1. magnesium indium gallium selenide MgInGa4Se8 (No. 216): PBEsol (remark: without LO-TO splitting) highest phonon wavenumber at q = 0 (without LO–TO splitting) 277 cm^-1
2. ordered NbSi0.75Ge0.25Te (No. 121): rVV10 (remark: without LO-TO splitting) highest phonon wavenumber at q = 0 (without LO–TO splitting) 391 cm^-1
3. YZnCuSi2 (I-4m2): MS2 V/N 16.1 Å^3/atom
4. Ca-Sc-Pt-Zn compound CaScPt2Zn (No. 119): PBEsol lowest Γ-point phonon frequency excluding acoustic modes (imaginary reported as negative) 84.42 cm^-1, ab-plane electron-phonon resistivity at room temperature 25.04 μΩ·cm, ρ_ph(300 K) along c 14.67 μΩ·cm, λ 0.260, 300 K electron mean free path 8.871 nm